Task: estimate the PET-OMat-S (machine-learned potential) result for MnCo2Ni in Pmma.
Answer: incompressibility 95 GPa

Q: What does RPBE give for RhNiAl2 in P4/mmm (at 1.5 GPa)?
A: The density of states within about 0.2 eV of the Fermi energy is 0.434 states/eV per atom and the average Fermi velocity is 4.662 10⁵ m/s.

Task: estimate the PET-OMat-S (machine-learned potential) result for ordered In0.5Al0.5N in Pmc21 (remark: without LO-TO splitting).
Answer: highest phonon wavenumber at q = 0 (without LO–TO splitting) 693 cm⁻¹

Task: estimate the PBEsol result for FePd in R-3m (spins alternating (11-20) planes).
Answer: mass per unit volume 10.19 g/cc and average nearest-neighbor distance 2.595 Å

Task: estimate the PBE result for In2GeSiO7 in Cm (remark: without LO-TO splitting).
Answer: highest phonon wavenumber at q = 0 (without LO–TO splitting) 1041 cm⁻¹

Task: estimate the LDA result for In2AlP2As in P3m1 (remark: doubtful: it includes the strain energy of another functional's geometry).
Answer: formation energy per atom -0.29 eV per atom

Q: What does GFN1-xTB (tight binding) give for nevskite (BiSe) (-0.5% biaxial strain in the (0001) plane)?
A: The elastic strain energy is 0.332 meV per atom and the avg. in-plane stress (+ = tension) is -0.365 GPa.

Q: What does PET-OMat-S (machine-learned potential) give for Ba2VRuO6 in P4/mmm?
A: The Hill shear modulus is 88.42 GPa, the Young's modulus (Voigt–Reuss–Hill average) is 223.1 GPa, the elastic stiffness c11 is 247.4 GPa, the elastic stiffness c12 is 111.9 GPa, the elastic stiffness c13 is 98.12 GPa and the elastic stiffness c33 is 296.0 GPa.